Simulation summary

Crystal  Space group  System  Method  Remark  Result
AgCu₂NbSe₄  P4̄2m, #111  silver-site strontium  r2SCAN+rVV10 with HSE06 band edges  -  no-phonon line energy for hole trapping by the defect in charge state 0 1.60 eV; reorganisation energy λ for hole capture by a centre of charge 0 0.11 eV; average phonon energy ⟨ħω⟩ for hole trapping at a defect of charge 0 22 meV; lower bound to the Huang-Rhys S factor for hole capture at a centre in charge state 0 5.1; classical barrier for nonradiative hole capture in charge state 0 4.88 eV; PL peak position for radiative hole capture by the 0 charge state 1.48 eV
Pb2UTeO8  P21/c  (010) surface, ending in O over Pb  r2SCAN meta-GGA  -  perpendicular relaxation of the outermost oxygen atoms away from the slab's central plane -0.08 Å
Sr₂ScTaO₆  P2₁/c, #14  oxygen-site fluorine, reduced coordinates (0.2, 0.01, 0.26), position 4e  r2SCAN with HSE06 band edges  further charges may be stable  (+1/0) level relative to the valence band maximum 4.81 eV; (+1/0) level's depth below the conduction band minimum 0.29 eV
Al₅As₃S₃  Pmm2, #25  aluminum-site silicon, 1a position (0, 0, 0), optimal growth conditions for forming this defect  r2SCAN with HSE06 band edges  -  formation energy E_f of the defect with charge +1 for a Fermi level at the top of the valence band -0.71 eV; formation energy E_f of the defect with charge -1 for a Fermi level at the top of the valence band 3.52 eV
Hf₂NiRuSb₂  I4̄2d, #122  (101) slab, outermost layer Ni, subsurface HfSb and Ni, from the bulk band edges  r2SCAN meta-GGA  -  electron affinity 3.46 eV
C₄H₈Li₂O₈  P1̄, #2  (012) slab, outermost layer CHO₂, subsurface LiC₂H₃O  r2SCAN+rVV10  -  occupied surface-state energy relative to the VBM 2.37 eV; energy of the lowest unoccupied surface state below the CBM 1.14 eV; mean of the two principal surface stresses (tension positive) -0.1 N/m
Ba₂ZnB₆O₁₂  P1̄, #2  (1̄13) slab, outermost layer O, subsurface O and O  r2SCAN meta-GGA  -  specific surface energy 0.45 J/m^2
colusite Cu₁₃Ge₃MoS₁₆  -  (110) slab, outermost layer Cu₃GeS₄, subsurface Cu₄MoS₄  r2SCAN meta-GGA  -  E_vac − E_F 5.24 eV